First-principles data

Compound  Space group  Functional  Vibrational Helmholtz energy A_vib at 50 K [meV atom⁻¹]  Vibrational Helmholtz energy A_vib at 100 K [meV atom⁻¹]  Vibrational Helmholtz energy A_vib at 200 K [meV atom⁻¹]  Vibrational Helmholtz energy A_vib at 298 K [meV atom⁻¹]  Vibrational Helmholtz energy A_vib at 600 K [meV atom⁻¹]  Vibrational Helmholtz energy A_vib at 1000 K [meV atom⁻¹]
triclinic W2La2O9  -  r2SCAN  66  64  53  34  -60  -239
NbTi4C4  I4/m  r2SCAN  77  76  70  58  -12  -161